Simulation summary

| Crystal | Symmetry | Case | Theory | Electron effective mass m* [m₀] |
|---|---|---|---|---|
| MgScInSiO6 | R3 | on the lattice of MgAlInSiO6 | mBJ | 0.55 |